Simulation summary

Compound, Space group, Method, Remark, ΔE relative to the WC-type structure [meV atom⁻¹]
rock-salt VN, Fm-3m, r2SCAN, doubtful: it includes the strain energy of another functional's geometry, 203.3
WP, Fm-3m, PET-OMat-S (machine-learned potential), -, 768.8
NbN, P63mc, revPBE, doubtful: it includes the strain energy of another functional's geometry, 359.4